Computed values

Ca5Ag2Sn5 (C2/m) | r2SCAN | crystallographic density Dx 5.18 g/cm3
SnFeF6 (#12) | r2SCAN+U | hydrostatic pressure coefficient of the energy gap -11.1 meV/GPa | calculated V(dE_g/dV) 0.43 eV | calculated volume deformation potential of the minimum direct band gap 0.58 eV | volume scaling exponent of the magnetic moment -0.01 | hydrostatic bulk modulus 38.9 GPa
VPbCsO4 (#11) | r2SCAN shifted to the HSE06 gap | static refractive index n(0) 1.90 | electronic dielectric constant 3.59 | index of refraction at 589 nm 1.94 | optical anisotropy Δn in the long-wavelength limit 0.064 | optical birefringence at 589 nm 0.076 | Abbe value 27
Y2TbRb3S6 (#12) | r2SCAN+rVV10 | mean atomic volume 27.0 Å³/atom
Pb5Zr3Ti2O15 (Cmm2) | r2SCAN | mean Bader atomic volume of lead 20.7 Å3 | mean Bader atomic volume of zirconium 10.1 Å3 | mean Bader atomic volume of titanium 7.2 Å3 | mean Bader atomic volume of oxygen 13.3 Å3
Sr5LaZn6 (Cmmm) | r2SCAN | optical absorption per unit volume of a small spherical particle in water between 400 and 700 nm 32 μm²/μm³ | optical absorption per unit volume of a small spherical particle in water between 700 and 1350 nm 6.9 μm²/μm³
Hf2MoIr (P4/mmm) | r2SCAN | position of the reflectivity dip 520 nm | minimum reflectance of the dip 48 %
GaCoLa2Sb (#123) | r2SCAN+rVV10 | electric field gradient (EFG) Vzz at lanthanum nuclei 13.8 ×10²¹ V/m² | EFG asymmetry parameter η at the La site 0.58 | size of the La NMR quadrupolar coupling CQ 68.5 MHz | maximum lanthanum nuclear quadrupole resonance (NQR) frequency 14.2 MHz | electric field gradient (EFG) Vzz at cobalt nuclei -15.0 ×10²¹ V/m² | EFG asymmetry parameter η at the Co site 0.00
NpTiS3 (Pnma) | r2SCAN | DOS at EF 0.27 per eV per atom
TcTl2OF5 (#42) | HSE06 | calculated minimum vertical gap between the valence and conduction bands 1.92 eV
BaSeS3 (#11) | r2SCAN+rVV10 shifted to the HSE06 gap | 589 nm refractive index for polarization 5° off the c-axis 2.26 | refractive index at 589 nm for light polarized almost perpendicular to the bc plane 2.62 | b-axis refractive index at 589 nm 2.95
AuCo2Nb2 (#127) | r2SCAN | electric field gradient (EFG) Vzz at niobium nuclei 5.53 ×10²¹ V/m² | EFG asymmetry parameter η at the Nb site 0.90 | size of the Nb NMR quadrupolar coupling CQ 42.8 MHz | maximum niobium nuclear quadrupole resonance (NQR) frequency 6.64 MHz | electric field gradient (EFG) Vzz at cobalt nuclei 4.67 ×10²¹ V/m² | EFG asymmetry parameter η at the Co site 0.05
BaSrH3Br (P3m1) | r2SCAN | mean atomic volume 20.0 Å³/atom
IrMg4Ca (#51) | r2SCAN | lightness (L*) 81 | CIELAB a* 5 | b* (CIELAB color) 6 | CIELAB chroma C* 8
GaFeSr2O5 (#36) | r2SCAN+U shifted to the HSE06 gap | energy at which direct absorption first reaches 1 per micrometre 3.72 eV | calculated absorption onset relative to the band gap 0.10 eV | energy at which direct absorption first reaches 10 per micrometre 3.97 eV | direct absorption coefficient at 589 nm 0.00 per μm | ideal PCE at 0.5 μm absorber thickness (direct transitions only) 0.6 %
RuCoMn2 (#123) | r2SCAN | lightness (L*) 79 | CIELAB a* -1 | b* (CIELAB color) 0.00 | CIELAB chroma C* 1
arsenic trifluoride (#33) | r2SCAN+rVV10 | me* 1.70 m0
CrCuCaS3 (#11) | r2SCAN | mean atomic volume 17.9 Å³/atom
MnCdCl4 (#166) | r2SCAN+U+rVV10 shifted to the HSE06 gap | static refractive index n(0) 1.83 | electronic dielectric constant 3.35 | index of refraction at 589 nm 1.86 | optical anisotropy Δn in the long-wavelength limit 0.040 | optical birefringence at 589 nm 0.043 | Abbe value 39
Ru5Zr2B2Sb (#127) | r2SCAN | DOS at EF 0.31 per eV per atom
PtLuP (#187) | r2SCAN | bulk modulus B0 144 GPa
MgMoB4 (Immm) | r2SCAN | mean Bader atomic volume of magnesium 4.5 Å3 | mean Bader atomic volume of molybdenum 12.7 Å3 | mean Bader atomic volume of boron 8.9 Å3
Lu(CO3)(OH) (#19) | r2SCAN with spin–orbit coupling | magnitude of the valence-band spin splitting 10 meV | k-linear spin-splitting coefficient of the valence band 0.06 eV Å | spin splitting of the conduction band 7 meV
TiPu2Tl3Se6 (#12) | r2SCAN+rVV10 | total magnetic moment per atom 0.00 μ_B/atom